{"compound": "Si(111), with one H on each top Si atom", "system": "recoil ejection of H from the surface, kick along the outward normal to the H atom, which has 1 H-Si bond to the surface and is outermost, 1.15 nm² cell at 0 K, one trajectory after a recoil of 3.642 eV", "method": "r2SCAN molecular dynamics", "surface-normal KE of H (t = 2.16 fs) [eV]": 2.50, "surface-normal KE of H (t = 5.06 fs) [eV]": 1.10, "surface-normal KE of H (t = 9.53 fs) [eV]": 0.48, "surface-normal KE of H (t = 14.91 fs) [eV]": 0.25}